Formula; Space group; Functional; Eg^dir − Eg (DD-r2SCANH) [eV]
SrTa₂O₃(BO₃)₂; R32; DD-r²SCANH with spin-orbit coupling; 0.04
BeO; P42/mnm; DD-r²SCANH; 0.04
RbTlCa2F6; Fm-3m; DD-r²SCANH with spin-orbit coupling; 0.00
Pb₂Th₅O₁₂; C2/m; DD-r²SCANH with spin-orbit coupling; 0.00
Bi₃O₃(OH)F₂; P1; DD-r²SCANH with spin-orbit coupling; 0.12
KBa₂Hf₂SbO₉; P3̄m1; DD-r²SCANH with spin-orbit coupling; 0.16
elpasolite Cs2NaYBr6; Fm-3m; DD-r²SCANH with spin-orbit coupling; 0.00
SiAsH; R3̄; DD-r²SCANH with spin-orbit coupling; 0.35
LiCuF₄; P2₁/c; DD-r²SCANH with spin-orbit coupling; 0.17
cubic CsSrCl₃; -; DD-r²SCANH with spin-orbit coupling; 0.16
NaGe2N3; Cm; DD-r²SCANH with spin-orbit coupling; 0.08
YThTeBr₅; Pm; DD-r²SCANH with spin-orbit coupling; 0.11
Cs₂LiScCl₆; Fm3̄m; DD-r²SCANH with spin-orbit coupling; 0.00
RbTaF₆; P4₂/mcm; DD-r²SCANH with spin-orbit coupling; 0.00
tetragonal KNbO₃; -; DD-r²SCANH with spin-orbit coupling; 0.90
CsCu₃Se₂; P3̄m1; DD-r²SCANH with spin-orbit coupling; 0.03
ScAl(OH)6; P21; DD-r²SCANH; 0.04
hexagonal Li2O2; P63/mmc; DD-r²SCANH; 0.00
Bi2O2(SeO3); Cc; DD-r²SCANH with spin-orbit coupling; 0.13
Li₄Si₃O₈; I4̄; DD-r²SCANH; 0.38
Ba2PH; R-3m; DD-r²SCANH with spin-orbit coupling; 0.08
LaB3O6; C2; DD-r²SCANH with spin-orbit coupling; 0.18
La₃SbSe₃; R3c; DD-r²SCANH with spin-orbit coupling; 0.00
K₂PtBr₄; P4/mmm; DD-r²SCANH with spin-orbit coupling; 0.00